Simulation summary

ordered Mg0.75Zn0.25O (P3m1), +1.5% biaxial strain in (0001), no Poisson relaxation by HSE06+BSE -> binding energy Eb of the lowest-energy direct exciton 0.646 eV, EX (lowest bright state) 3.125 eV, n(589 nm) with excitonic effects 1.886
Ag3Si (Pmm2) by HSE06 hybrid DFT -> formation energy per atom 0.2 eV per atom
Ta4GeSi7 (Pmm2), on the lattice of W4GeSi7 by DFT-LDA -> density of states N(E) averaged over approximately EF ± 0.4 eV 0.280 states/eV per atom
LaPt2Al2B (P4/mmm) by MACE-MPA-0 (machine-learned potential) -> formation energy per atom -0.7 eV per atom
CdCu6In (P-6m2) by GGA-PBEsol -> resistivity ρ at 300 K 5 μΩ-cm
KHS (Cmcm) by HSE06 hybrid DFT -> V/N 23 Å^3/atom
Zn3STe2 (P3m1) by r2SCAN meta-GGA (remark: without LO-TO splitting) -> highest optical phonon frequency at Γ 301 1/cm
ordered GaTe0.5Se0.5 (P4mm) by r2SCAN meta-GGA -> V/N 24 Å^3/atom
ordered W0.8Mo0.2 (Fmmm), under uniaxial strain of +1.6% in the [010] direction by EAM (force field) -> ΔE vs. the undeformed cell 4.860 meV/atom, applied uniaxial stress (σ > 0 for tension) 6.157 GPa
HfAgZn2 (Fm-3m) by mBEEF -> density of states N(E) averaged over approximately EF ± 0.2 eV 0.447 states/eV per atom, ⟨vF⟩ 5.421 10⁵ m/s
Cu4Pt (C2/m) by HSE06 hybrid DFT -> calculated VBM–CBM gap 0.0 eV
NaMoCl6 (R-3), under uniaxial strain of +1% in the [0001] direction by GGA-PBEsol -> lowest zone-centre optic mode frequency (negative when imaginary) 57.15 1/cm
CaTiSnO5 (C2/c) by r2SCAN meta-GGA -> V/N 13 Å^3/atom
Ni5Sn (Cmmm) by SevenNet-l3i5 (machine-learned potential) -> V/N 12 Å^3/atom
L12 Pd3Sn, (001) biaxial strain, ε = +3.6% by vdW-DF2 -> lowest zone-centre optic mode frequency (negative when imaginary) 50.44 1/cm
PbWO4 (Cmcm) by DSH -> calculated Eg (direct) 2.798 eV; vs expt.: PbWO4 (scheelite, I41/a): band gap 3.9 eV